Computed values

compound  symmetry  functional  result
LiTlMgBr4  No. 11  r2SCAN+rVV10  Tl 6s orbital occupancy per atom 2.0; band center ε_6s − E_VBM of occupied Tl states -3.30 eV; Tl 6p orbital occupancy per atom 0.8; Br 4p orbital occupancy per atom 5.6; band center ε_4p − E_VBM of occupied Br states -1.42 eV
Sc8AsTe4Se3  R-3m  r2SCAN  Sc 3d orbital occupancy per atom 2.0; band center ε_3d − EF of occupied Sc states -2.89 eV; As 4s orbital occupancy per atom 1.6; band center ε_4s − EF of occupied As states -11.85 eV; As 4p orbital occupancy per atom 4.1; band center ε_4p − EF of occupied As states -3.73 eV
C11H9AgClN3S  No. 2  r2SCAN+rVV10  Ag 4d orbital occupancy per atom 9.8; band center ε_4d − E_VBM of occupied Ag states -2.49 eV; C 2p orbital occupancy per atom 2.8; band center ε_2p − E_VBM of occupied C states -5.19 eV; N 2p orbital occupancy per atom 3.2; band center ε_2p − E_VBM of occupied N states -5.71 eV
RuPt  No. 129  r2SCAN  Ru 4d orbital occupancy per atom 7.1; band center ε_4d − EF of occupied Ru states -3.21 eV; Pt 5d orbital occupancy per atom 8.9; band center ε_5d − EF of occupied Pt states -3.68 eV